{"compound": "Y8PdAg2", "space_group": "C2/m", "method": "r2SCAN", "saturation magnetization [T]": 0.047, "electron spin polarisation at ε_F [%]": 0.0}
{"compound": "CuCr4VSe8", "space_group": "F-43m", "method": "r2SCAN", "saturation magnetization [T]": 0.56}
{"compound": "RbCeP2S6", "space_group": "P21/c", "method": "r2SCAN+rVV10", "saturation magnetization [T]": 0.047}
{"compound": "Fe3Ni2Pd2", "space_group": "Cmmm", "method": "r2SCAN", "saturation magnetization [T]": 1.49, "electron spin polarisation at ε_F [%]": -59}
{"compound": "Na2U(PO4)2", "space_group": "P-3", "method": "r2SCAN+U", "saturation magnetization [T]": 0.12}
{"compound": "FePt3Cu", "space_group": "C2/c", "method": "r2SCAN", "saturation magnetization [T]": 0.67, "electron spin polarisation at ε_F [%]": -39}
{"compound": "C28H28CoN2O12", "space_group": "P-1", "method": "r2SCAN+rVV10", "saturation magnetization [T]": 0.058}
{"compound": "CoNiZn2", "space_group": "P4/mmm", "method": "r2SCAN", "saturation magnetization [T]": 0.37, "electron spin polarisation at ε_F [%]": -13}
{"compound": "TiAgZn6", "space_group": "P4/mmm", "method": "r2SCAN", "saturation magnetization [T]": 0.026, "electron spin polarisation at ε_F [%]": -10}
{"compound": "C24H16CuF6O4", "space_group": "P-1", "method": "r2SCAN+rVV10", "saturation magnetization [T]": 0.024}
{"compound": "Rb3AlF7", "space_group": "P4/mbm", "method": "r2SCAN", "saturation magnetization [T]": 0.063, "electron spin polarisation at ε_F [%]": -100}
{"compound": "V3O4F2", "space_group": "P-1", "method": "r2SCAN+U", "saturation magnetization [T]": 0.61, "electron spin polarisation at ε_F [%]": 100}
{"compound": "CrIrI6", "space_group": "C2", "method": "r2SCAN+U+rVV10", "saturation magnetization [T]": 0.13}
{"compound": "Mo2O5", "space_group": "I-4", "method": "r2SCAN+U", "saturation magnetization [T]": 0.049}
{"compound": "La4SnGeO", "space_group": "Cmcm", "method": "r2SCAN", "saturation magnetization [T]": 0.081, "electron spin polarisation at ε_F [%]": 55}
{"compound": "La8CoPdPt2", "space_group": "P2/m", "method": "r2SCAN", "saturation magnetization [T]": 0.019, "electron spin polarisation at ε_F [%]": 1}
{"compound": "LiEu(SO4)2", "space_group": "P-4n2", "method": "r2SCAN", "saturation magnetization [T]": 0.39}
{"compound": "Li2MnInS4", "space_group": "P2/m", "method": "r2SCAN", "saturation magnetization [T]": 0.33, "electron spin polarisation at ε_F [%]": 100}
{"compound": "LaCoRh2B", "space_group": "P4/mmm", "method": "r2SCAN", "saturation magnetization [T]": 0.14, "electron spin polarisation at ε_F [%]": -71}
{"compound": "Cs4CeTh3S8", "space_group": "R-3m", "method": "r2SCAN+rVV10", "saturation magnetization [T]": 0.037, "electron spin polarisation at ε_F [%]": 22}
{"compound": "Cr3Ru", "space_group": "P4/mmm", "method": "r2SCAN", "saturation magnetization [T]": 0.44, "electron spin polarisation at ε_F [%]": 79}
{"compound": "Ag5PtCl12", "space_group": "P-1", "method": "r2SCAN+rVV10", "saturation magnetization [T]": 0.085}
{"compound": "Pt2NiGa", "space_group": "P4/mmm", "method": "r2SCAN", "saturation magnetization [T]": 0.19, "electron spin polarisation at ε_F [%]": -52}
{"compound": "CrOBr2", "space_group": "Immm", "method": "r2SCAN+U+rVV10", "saturation magnetization [T]": 0.29, "electron spin polarisation at ε_F [%]": 100}
{"compound": "NaBa4Pu3O12", "space_group": "C2/m", "method": "r2SCAN+U", "saturation magnetization [T]": 0.11}
{"compound": "LaScMg2", "space_group": "P4/mmm", "method": "r2SCAN", "saturation magnetization [T]": 0.001, "electron spin polarisation at ε_F [%]": 2}
{"compound": "RbCuMn2Cl7", "space_group": "I-4m2", "method": "r2SCAN+U", "saturation magnetization [T]": 0.40, "electron spin polarisation at ε_F [%]": 100}
{"compound": "Pb3EuI8", "space_group": "R-3m", "method": "r2SCAN+rVV10", "saturation magnetization [T]": 0.16}
{"compound": "Ni3FeS4", "space_group": "P-43m", "method": "r2SCAN", "saturation magnetization [T]": 0.012, "electron spin polarisation at ε_F [%]": 69}
{"compound": "NaPuW2O8", "space_group": "I-4", "method": "r2SCAN+U", "saturation magnetization [T]": 0.36}
{"compound": "Ga-1212 Sr2EuCu2GaO7", "method": "r2SCAN", "saturation magnetization [T]": 0.41}
{"compound": "Nb2Se3", "space_group": "C2/m", "method": "r2SCAN", "saturation magnetization [T]": 0.011, "electron spin polarisation at ε_F [%]": -14}